Simulation summary

the InZnY2 (110) surface (P4/mmm, no. 123) (t_film = 12.7 Å) was studied in LDA, where its vacuum work function equals 3.89 eV.